DFT results

r²SCAN run on tungsten atom in place of scandium at the Σ5 [001](210) symmetric tilt grain boundary in L12 Al3Sc, areal solute density 1/1.12 nm⁻² (remark: not checked against measurements) finished: E_seg,min (from a substitutional site in bulk Al3Sc, negative if bound) = -0.43 eV